Computed values

CH2(ads) → CH(ads) + H(ads) on Si-terminated tetragonal MoSi2(112) by RPBE//rev-vdW-DF2 (remark: not checked against measurements; the surface itself rearranges) => surface reaction energy ΔE, each adsorbate in its own cell -0.26 eV
elementary step MoF6(ads) + H(ads) → MoF5(ads) + HF(ads) on the Si-terminated (110) surface of Mo5Si3 by RPBE//rev-vdW-DF2 (remark: this method puts whole depositions too far uphill) => surface reaction energy ΔE, each adsorbate in its own cell 0.45 eV
a-HfO2 with a surface OH coverage of 6.7 per nm², reaction WCl5 → WCl4* + Cl*, 1.19 nm² cell by HSE06-D3(BJ)//r2SCAN+rVV10 (remark: not checked against measurements; one patch of a glass that a learned potential made; other bonds change too) => reaction energy from the separated reactants to the adsorbed products -3.94 eV
CH2NH* → CH2N* + H* on Ni/Si-terminated NiSi(111) by RPBE//rev-vdW-DF2 (remark: not checked against measurements) => surface reaction energy ΔE, each adsorbate in its own cell -0.04 eV
dissociation step c-CH(SiI2)CHCHCHCH(ad) → c-C5H5(ad) + SiI2(ad) on the Si-terminated (011) facet of IrSi (axis convention b < a < c) by RPBE//rev-vdW-DF2 (remark: not checked against measurements) => surface reaction energy ΔE, each adsorbate in its own cell -0.20 eV
Ga2O3 in the amorphous state, reaction Ga-O + H2O → Ga-OH + H-O of one molecule with one Ga-O bond, at one 1.89 Å bond picked for a low transition state, with the attacked Ga bonded to 5 O, and the leaving O to 3 Ga at angles of 103° and 118° to the bond by PBE0-D3(BJ) on r2SCAN+rVV10 geometries (remark: the same calculation in r2SCAN+rVV10 missed its lab check on reaction energies; a learned potential made the glass; other bonds change too; the search is unsure in glasses with a metal) => energy of the product minus that of the free molecule plus the empty glass -0.60 eV
amorphous Si36N22C28H54 (SiCN:H, [H] = 39 at.%), reaction Si-C + H2 → Si-H + H-C of one molecule with one Si-C bond, at one 1.89 Å bond picked for a low product, with the attacked Si bonded to 1 H, 1 N and 2 C, and the leaving C to 1 H and 3 Si at angles of 90°, 110° and 146° to the bond by PBE0-D3(BJ) on r2SCAN+rVV10 geometries (remark: the same calculation in r2SCAN+rVV10 missed its lab check on reaction energies; the glass is a bond-switching model) => energy of the product minus that of the free molecule plus the empty glass -1.18 eV
the reaction SiFCH3* → SiCH3* + F* on Si-terminated NiSi2(111) by rev-vdW-DF2 (remark: not checked against measurements) => surface reaction energy ΔE, each adsorbate in its own cell -0.24 eV
reaction hfac* + O* → CF3C(O)CC(CF3)O* + OH* on Rh(211), hfac: hexafluoroacetylacetonate by RPBE//rev-vdW-DF2 (remark: not checked against measurements) => surface reaction energy ΔE, each adsorbate in its own cell 0.42 eV
amorphous MoO3 with an OH density of 4.1 nm⁻², as a model of native Mo oxide, reaction Ru(dmpd)2 → C14H21Ru* + H* (by C-H scission; Ru(dmpd)2 = bis(2,4-dimethylpentadienyl)ruthenium), 1.46 nm² cell by HSE06-D3(BJ)//r2SCAN+rVV10 (remark: not checked against measurements; one patch of a glass that a learned potential made) => reaction energy from the separated reactants to the adsorbed products -0.61 eV
Ru–acac bond cleavage in Ru(acac)2 adsorbed on Ru(0001) yielding surface-bound Ru(acac) and acac fragments, acac: acetylacetonate by r2SCAN+rVV10//rev-vdW-DF2 (remark: this method puts whole depositions too far uphill) => surface reaction energy ΔE, each adsorbate in its own cell 0.33 eV
(001)-(2×1) surface of Si with a Ge surface layer one atom thick, clean away from the reaction site, reaction Si2H5* → SiH(SiH3)* + H* (decomposition of an adsorbed fragment; the group's H moves to a surface Ge atom that is two bonds from its site, and its Si atom bonds to a surface Ge atom that is two bonds from its site) at the two atoms of one dimer (Ge-Si2H5 and Ge-H), 2.36 nm² cell by rev-vdW-DF2//r2SCAN+rVV10 (remark: not checked against measurements; a state with two lone dangling bonds may have a lower, spin-polarized form) => reaction energy ΔE 0.40 eV